DFT results

Q: What does r2SCAN meta-GGA give for Ac(CN<sub>2</sub>)I (No. 11)?
A: The nearest-neighbour bond length d(C–N) is 1.22 Å, the nearest-neighbour bond length d(Ac–N) is 2.68 Å and the nearest-neighbour bond length d(C–I) is 3.40 Å.

Task: estimate the r²SCAN+U result for NaFeAs<sub>2</sub>O<sub>7</sub> (No. 5).
Answer: ΔE to next VB (same spin) 0.02 eV

Q: What does r²SCAN+U give for Sr4MnFe3O12 (Im-3m)?
A: The plasma frequency is 2.80 eV, the rms electron group velocity at E<sub>F</sub> is 4.73 ×10⁵ m/s, the ρ<sub>0λ</sub> product is 34.5 ×10⁻¹⁶ Ω m² and the transport spin polarization is 97 %.

Q: What does r²SCAN+rVV10 give for Y<sub>8</sub>Sn<sub>3</sub>Te<sub>4</sub>Se (No. 166)?
A: The tin electric field gradient (V<sub>zz</sub>) is 0.96 ×10²¹ V/m², the asymmetry parameter of the electric field gradient at Sn is 0.69, the selenium electric field gradient (V<sub>zz</sub>) is 2.04 ×10²¹ V/m² and the asymmetry parameter of the electric field gradient at Se is 0.00.

Q: What does r2SCAN meta-GGA give for YZr<sub>2</sub>RhPt<sub>2</sub>Zn<sub>3</sub> (No. 38)?
A: The nearest-neighbour bond length d(Rh–Zn) is 2.55 Å, the nearest-neighbour bond length d(Pt–Zn) is 2.63 Å, the nearest-neighbour bond length d(Zr–Pt) is 2.81 Å and the nearest-neighbour bond length d(Y–Pt) is 2.90 Å.

Q: What does r²SCAN shifted to the HSE06 gap give for MgAl<sub>2</sub>O<sub>4</sub> (No. 160)?
A: The static refractive index n(0) is 1.67, the electronic contribution to the dielectric constant is 2.80, the refractive index at 589 nm is 1.69, the long-wavelength Δn is 0.000, the Δn(589 nm) is 0.000 and the Abbe number is 77.
As measured, MgAl2O4 (Fd-3m) has an electronic permittivity of 3 (square of refractive index). As measured, MgAl2O4 (cubic spinel, Fd-3m) has a refractive index of 1.72 (ceramic).

Q: What does r2SCAN meta-GGA give for Na<sub>3</sub>As (No. 185)?
A: The nearest-neighbour bond length d(Na–As) is 2.91 Å.

Task: estimate the r2SCAN meta-GGA result for LaNi<sub>3</sub>Ga (No. 74).
Answer: partial DOS of La 5d states at E<sub>F</sub> per eV and La atom 0.49, partial DOS of La 4f states at E<sub>F</sub> per eV and La atom 0.053, partial DOS of Ni 3d states at E<sub>F</sub> per eV and Ni atom 0.43, partial DOS of Ga 4s states at E<sub>F</sub> per eV and Ga atom 0.034 and partial DOS of Ga 4p states at E<sub>F</sub> per eV and Ga atom 0.45

Task: estimate the r²SCAN shifted to the HSE06 gap result for CuWO3F2 (P21/m).
Answer: refractive index at 589 nm at 35° to the c axis 1.87, index of refraction at 19° to the a-axis for a wavelength of 589 nm 1.92 and refractive index n along [010] at λ = 589 nm 1.96

Q: What does r²SCAN+rVV10 give for Rb<sub>3</sub>Tl<sub>2</sub>S<sub>4</sub> (No. 15)?
A: The nearest-neighbour bond length d(Tl–S) is 2.60 Å and the nearest-neighbour bond length d(Rb–S) is 3.32 Å.

Task: estimate the r²SCAN+rVV10 result for CaLa<sub>2</sub>Se<sub>4</sub> (No. 10).
Answer: E<sub>form</sub> -2.23 eV per atom

Q: What does r²SCAN + SOC give for Sc(SH)S (No. 36)?
A: The spin-orbit-induced spin splitting in the valence band is 0.00 meV and the CB spin splitting is 0.00 meV.

Q: What does r²SCAN+rVV10 give for K3YAs2S8 (C2/c)?
A: The energy above the ground-state hull is 0.0 meV/atom, the atomisation energy per atom is 3.78 eV per atom and the mass density is 2.72 g/cc.

Q: What does r2SCAN meta-GGA give for Sc<sub>3</sub>CuAu<sub>2</sub>Zn<sub>3</sub> (No. 189)?
A: The plasma frequency is 4.72 eV, the rms electron group velocity at E<sub>F</sub> is 5.03 ×10⁵ m/s, the ρ<sub>0λ</sub> product is 12.0 ×10⁻¹⁶ Ω m², the plasma frequency along the direction where it is lowest is 4.00 eV, the maximum plasma frequency is 5.90 eV and the ρ<sub>0λ</sub> along the best axis is 7.56 ×10⁻¹⁶ Ω m².

Q: What does r2SCAN meta-GGA give for NbV2B (Cmcm)?
A: The interband part of Im ε(ω) at a photon energy of 0.5 eV is 84, the interband part of Im ε(ω) at a photon energy of 0.75 eV is 55, the interband part of Im ε(ω) at a photon energy of 1 eV is 40, the interband part of Im ε(ω) at a photon energy of 1.25 eV is 32, the interband part of Im ε(ω) at a photon energy of 1.5 eV is 30 and the interband part of Im ε(ω) at a photon energy of 2 eV is 25.

Q: What does r²SCAN+rVV10 give for C<sub>20</sub>H<sub>18</sub>S<sub>2</sub> (No. 36)?
A: The calculated band gap is 3.41 eV.

Task: estimate the r2SCAN meta-GGA result for Mg<sub>4</sub>Rh<sub>2</sub>Ag (No. 166).
Answer: bulk modulus 82 GPa

Q: What does r²SCAN shifted to the HSE06 gap give for KLi<sub>6</sub>BiO<sub>6</sub> (No. 166)?
A: The index of refraction at 589 nm for light polarized perpendicular to the c-axis is 1.89 and the c-axis refractive index at 589 nm is 1.86.

Task: estimate the r2SCAN meta-GGA result for La<sub>2</sub>RhPd<sub>3</sub>Al<sub>4</sub> (No. 115).
Answer: average QTAIM charge of La 1.55 e, average QTAIM charge of Rh -1.89 e, average QTAIM charge of Pd -2.31 e and average QTAIM charge of Al 1.43 e

Q: What does r²SCAN+rVV10 give for C<sub>14</sub>H<sub>12</sub>Cl<sub>4</sub>Sn (No. 15)?
A: The b-axis hole effective mass is 1.2 m_0 and the hole eff. mass (c direction) is 11 m_0.

Q: What does r²SCAN+rVV10 give for Cs<sub>3</sub>Ag<sub>2</sub>NpBr<sub>9</sub> (No. 164)?
A: The volume is 34.8 A^3/atom.

Task: estimate the r2SCAN meta-GGA result for Sr<sub>2</sub>Hf<sub>3</sub>O<sub>8</sub> (No. 12).
Answer: effective mass m<sub>n</sub>* for electrons 4° away from the c axis 0.82 m_0, electron effective mass along b 1.3 m_0 and electron effective mass m* along a direction tilted 4° from the reciprocal axis a* 2.3 m_0

Q: What does r²SCAN+rVV10 give for C6H6Cl2KNO3S (P21/c)?
A: The N quadrupolar coupling magnitude is 6.44 MHz, the highest N NQR frequency is 6.31 MHz, the sulfur electric field gradient (V<sub>zz</sub>) is -1.09 ×10²¹ V/m², the asymmetry parameter of the electric field gradient at S is 0.85, the S quadrupolar coupling magnitude is 1.84 MHz and the highest S NQR frequency is 1.02 MHz.

Task: estimate the r2SCAN meta-GGA result for NbRh<sub>2</sub> (No. 65).
Answer: reflectance dip wavelength 510 nm and R at the reflectance dip 61 %

Q: What does r²SCAN+U give for Cs<sub>3</sub>PbCo<sub>2</sub>F<sub>9</sub> (No. 164)?
A: The lead electric field gradient (V<sub>zz</sub>) is -3.74 ×10²¹ V/m², the asymmetry parameter of the electric field gradient at Pb is 0.00, the cobalt electric field gradient (V<sub>zz</sub>) is 8.73 ×10²¹ V/m², the asymmetry parameter of the electric field gradient at Co is 0.00, the Co quadrupolar coupling magnitude is 88.7 MHz and the highest Co NQR frequency is 19.0 MHz.

Q: What does r²SCAN+rVV10 give for Ag2WS4 (P-42m)?
A: The bulk modulus is 20 GPa.

Task: estimate the r2SCAN meta-GGA result for CaAu<sub>9</sub>Bi<sub>2</sub> (No. 166).
Answer: volume 21.1 A^3/atom

Task: estimate the r²SCAN+rVV10 result for CsPOS<sub>2</sub> (No. 71).
Answer: 3p orbital population per S atom (occupied states) 4.6 and VBM-referenced center of mass of the occupied S 3p partial DOS -1.62 eV

Task: estimate the r2SCAN meta-GGA result for C15 Au<sub>2</sub>Pb.
Answer: calculated band gap 0.00 eV
Experiment gives it a band gap of 0 eV (a metal, no gap).

Task: estimate the r2SCAN meta-GGA result for CeNiAl<sub>4</sub> (No. 63).
Answer: relative change in magnetic moment per unit volumetric strain, (dM/M)/(dV/V) 1.79 and hydrostatic bulk modulus 87.7 GPa

Task: estimate the r2SCAN meta-GGA result for Sc<sub>12</sub>ZrIn<sub>3</sub> (No. 123).
Answer: E<sub>form</sub> -0.25 eV per atom

Task: estimate the r2SCAN meta-GGA result for HfIrCuSn (No. 216).
Answer: volume 16.7 A^3/atom